Simulation summary

Within r²SCAN, triclinic TbCoSn2 in P-1, triclinic (remark: 4f levels left out) is found to have a Fermi-level density of states g(EF) in the presence of SOC of 0.29 per eV per atom.